Calculated properties

| crystal | space group | system | method | remark | VBM depth below vacuum [eV] | experiment |
|---|---|---|---|---|---|---|
| Cu2S3Si | - | (010)-oriented slab, roughly 11 angstroms thick, using the ordered phase's crystallographic axes, outermost sulfur atoms replaced by selenium | TASK | - | 4.35 | - |
| Ba2Cl2PTl | #187 | (11-20) slab, 8.9 Å thick | DFT (r2SCAN) | - | 2.85 | - |
| Cl2CuLi4N | #71 | (010) slab, 14.7 Å thick | WC | doubtful: the smearing may have much effect on the result | 1.75 | - |
| strontium orthosilicate | #70 | (010) slab, 12.7 Å thick | DFT-PBEsol | - | 4.93 | - |
| MgO5Si2 | #63 | (001) slab, 14.4 Å thick | r²SCAN+D3(BJ)-ATM | - | 7.60 | - |
| FeTi2O5 | Cmcm | (001) surface, 15.0 Å film | HISS | - | 5.80 | - |
| GeInTe3 | #162 | isolated sheet, 1L nanosheet | HSE12 | - | 5.85 | - |
| HfPtS3Se | #6 | isolated sheet, 2 monolayers | r²SCAN+D3(BJ) | doubtful | 6.41 | - |
| Cd2KNaSb2 | #164 | (11-20) slab, 9.6 Å thick | DFT (LDA) | - | 3.98 | - |
| CdCu2GeS3Se | #8 | (010) slab, 7.8 Å thick | hybrid DFT (HSE06) | - | 6.41 | - |
| S3SeSnZr | #31 | isolated sheet, 3 monolayers | DFT (LDA) | doubtful | 6.43 | - |
| Ba2S3Sr | #164 | (10-10) slab, 7.6 Å thick | hybrid DFT (HSE06) | - | 5.39 | - |
| MoS6SnW | #8 | isolated sheet, 2 monolayers | r²SCAN+D3(BJ) | - | 5.62 | - |
| fluorite calcium fluoride | - | (311) slab, 11.5 Å thick | DFT (LDA) | - | 7.64 | CaF2 (Fm-3m): ionisation energy = 11.96 eV (printed as work function, counted from valence band top) |
| Fr2Se | #225 | (110) slab, 8.9 Å thick | hybrid DFT (HSE06) | - | 3.47 | - |
| Ag2RaSe4Si | #23 | (001) slab, 8.4 Å thick | DFT (r2SCAN) | - | 5.18 | - |